DFT results

Q: What does HSE06 give for the B$_\text{C}$–O$_\text{C}$ pair in 4H-SiC (energetically preferred configuration in each charge state) (remark: its two charges lie on unlike sites or axes; a charge isn't stable at this strain; not checked against measurements)?
A: The transition level above the valence band top at -2% biaxial strain in the (001) plane (0/-1) is 2.328 eV.

Task: estimate the r2SCAN+rVV10 result for a top Sn atom (originally bonded to 5 O) carrying 3 OCH3 (the surface has 3 H on its O atoms) on bare (110) surface of rutile SnO$_{2}$ (A = 1.29 nm² per surface cell) (remark: a state may be metastable; sensitive to the slab's thickness).
Answer: Bader charge of the Sn atom 2.51 e, total Bader charge of the ligands -1.87 e, outward displacement of the Sn atom 1.79 Å, length of the Sn atom's shortest bond to the surface 2.09 Å and number of the Sn atom's remaining bonds to the surface 3

Task: estimate the HSE06 on r2SCAN geometries result for an O atom (bonded to 1 In, 1 Ga and 2 Zn at 1.85 to 2.42 Å) in amorphous InGaZnO4 (cooled at 3 K/ps) (defect-free, quenched sample 3) (remark: such values missed their lab check; a learned potential made the glass; the sign means little, as η is near 1).
Answer: quadrupole coupling C_Q of ¹⁷O -2.63 MHz

Task: estimate the RPBE result for a 5-atom W cluster on bare β-Mo$_{2}$N(001) (lowest total energy among the structures sampled, no cluster-surface reaction) (remark: the same calculation in r2SCAN+rVV10 missed its lab check; rests on an intact structure that is metastable against reacting with the surface).
Answer: binding energy per atom against isolated adatoms (positive if bound) 1.08 eV, energy to detach one atom as an isolated adatom 1.53 eV, energy per atom relative to the bulk metal 1.87 eV, binding energy per atom against free atoms (positive if bound) 5.79 eV and energy to split into adsorbed clusters of 3 and 2 atoms 2.78 eV

Task: estimate the HSE06-D3//r2SCAN+rVV10 result for CH2F2 adsorbed on amorphous HfO2 with 6.7 OH per nm² (coverage 0.84 per nm², intact) (remark: not checked against measurements; one small patch, and a learned potential made the glass).
Answer: adsorption energy (negative if bound) -0.54 eV

Task: estimate the r2SCAN result for Mg at the Σ5 (310)[001] symmetric tilt boundary in body-centred cubic Mo (taking the place of molybdenum atoms, 1.27 solute atoms per square nanometre).
Answer: shortest Mg-Mo distance 2.70 Å, Bader charge of the Mg solute 1.55 e and expansion normal to the boundary, relative to the clean one 0.02 Å

Q: What does rev-vdW-DF2 give for the surface reaction SiH$_{2}$Cl$_{2}$* → SiHCl$_{2}$* + H* on the Si-terminated IrSi(011) surface (axes b < a < c) (remark: this method missed its lab check)?
A: The activation barrier from the adsorbed reactant is 0.04 eV and the energy of the transition state relative to the gas-phase reactant is -0.41 eV.

Task: estimate the rev-vdW-DF2//r2SCAN+rVV10 result for the reaction [C5H4N]* + Hf(NEtMe)4 → NEtMe* + [C5H4N]Hf(NEtMe)3* (Hf(NEtMe)4 = tetrakis(ethylmethylamido)hafnium) at a full inhibitor layer of pyridine (bound by pyridine → C5H4N* + ½ H2; 4.7 per nm²), less one molecule per cell, on bare W(110) surface (slab cell with a surface area of 1.48 nm²) (remark: not checked against measurements).
Answer: reaction energy (from the separated reactants to the adsorbed products) 1.14 eV

Q: What does rev-vdW-DF2//r2SCAN+rVV10 give for the etch step *RuOCl + *Cl → RuOCl2(g) (the Ru is an adatom, and takes Cl from the terrace) on Ru(0001) with 1.0 Cl per nm² on its terrace (1.01 nm² cell) (remark: not checked against measurements; a higher saddle may lie on the way; its electronic state is in doubt)?
A: The activation barrier is 1.38 eV and the reverse barrier (from the adsorbed products) is 0.53 eV.

Task: estimate the r2SCAN-D4//ωB97X-D3(BJ) result for the gas-phase dissociative ionization e⁻ + Mo(MeCp)(CO)2(NO) → Mo(MeCp)(CO)(NO)⁺ + CO + 2 e⁻ (remark: not checked against measurements; the double hybrid and the other functionals disagree).
Answer: thermochemical threshold energy at 0 K 9.41 eV

Task: estimate the B2GP-PLYP-D3(BJ)//ωB97X-D3(BJ) result for gaseous GaH3(OMe2) (name: (dimethyl ether)trihydridogallium) (remark: not checked against measurements; the ion is at best metastable).
Answer: anion vertical detachment energy (the anion is in loosely held pieces) 1.02 eV

Q: What does scalar-relativistic Hartree-Fock give for the isolated neutral I–W diatomic system (lowest-energy state found, separate α and β spatial orbitals) (remark: unlike r2SCAN's)?
A: The net number of unpaired spins (0.5 Å apart) is 3, the net number of unpaired spins (0.9 Å apart) is 3, the net number of unpaired spins (1 Å apart) is 3, the net number of unpaired spins (1.1 Å apart) is 3, the net number of unpaired spins (1.3 Å apart) is 3 and the net number of unpaired spins (1.4 Å apart) is 5.

Q: What does ωB97M-V/C-PCM//B3LYP-D4 give for the reaction of aqueous HF$_{2}$⁻ with Si(SiH$_{3}$)$_{3}$-Br (a cluster model of Si after halogen etching) that breaks the Si-Br bond (extra explicit waters: 3, etchant: 1 M, mechanism: associative) (remark: this method missed its lab check; the change with temperature is unreliable; rough, as its top isn't a saddle)?
A: The log10 of the Eyring rate per bond in s⁻¹ (80 °C, 1 mol/L of etchant) is 5.1.

Task: estimate the r2SCAN+rVV10 result for sphalerite-structure Al$_{0.67}$Sc$_{0.33}$N:(Mg,Ti) with 8.33 at.% Mg and 8.33 at.% Ti relative to all cations (zero external stress, random alloy modelled by one Al$_{24}$Sc$_{16}$Ti$_{4}$Mg$_{4}$N$_{48}$ SQS) (remark: not checked against measurements).
Answer: energy relative to the wurtzite phase 121.4 meV per formula unit

Q: What does PW6B95-D3(BJ)//ωB97X-D3(BJ) give for the reaction Rh(CH$_{2}$CHCH$_{2}$)(CO)$_{2}$(g) + SiH$_{3}$N(CH$_{3}$)$_{2}$(g) → Rh(N(CH$_{3}$)$_{2}$)(CO)$_{2}$(g) + SiH$_{3}$CH$_{2}$CHCH$_{2}$(g) (ligand exchange) (remark: not checked against measurements; the saddle lies below the separated products)?
A: The activation enthalpy at 298 K (from separated reactants, singlet path) is 120.7 kJ/mol.

Q: What does PBEsol on HSE06 geometries give for the Sn$_\text{Si}$–F$_\text{i}$ pair in Si (charge 0, spin 1/2, about Cs symmetry, nucleus: Sn with 1 F at 2.20 Å and 3 Si at 2.51 Å, part of the defect and with the most spin) (remark: this charge is never the stable one; probably depends on the cell's size)?
A: The net spin on the atom (in its Voronoi cell) is 0.115 electrons.